First-principles data

| formula | symmetry | system | method | result |
|---|---|---|---|---|
| cubic CsRbPtCl6 | F-43m, no. 216 | - | GGA-PBE | formation energy -1.29 eV/atom |
| rhombohedral Bi3Se4 | R-3m, no. 166 | two-dimensional (2D) nanosheet, 2-layer stack | LDA (VWN) | D(E) averaged from about 0.2 eV below to about 0.2 eV above E_F 0.357 states/eV per atom |